First-principles data

zinc indium tin arsenide (ZnIn$_2$SnAs$_4$) [I$\bar{4}$2m]; r²SCAN+SOC (remark: The undoped crystal's own electrons and holes change the coefficient by 10 μV/K or more up to 10¹⁸ per cm³ at 300 K, up to 10¹⁹ at 600 K and up to 10¹⁹ at 900 K, and the second set's often at heavier doping and lower temperature too. Those values, of which some even have their sign reversed, hang on the gap, and on giving electrons and holes the same relaxation time. r2SCAN usually makes a gap too narrow. HSE06 gives these bands a gap of 0.49 eV); intrinsic S at room temperature (DOS scattering model): -178 μV/K; intrinsic S at T = 600 K (DOS scattering model): -79 μV/K; intrinsic S at T = 900 K (DOS scattering model): -55 μV/K